Calculated properties

## ZrPd5In4 in P4/mmm, (110) surface, 7.1 Å film
PBEsol results
electronic density of states near the Fermi level (within about 0.2 eV): 0.582 states/eV per atom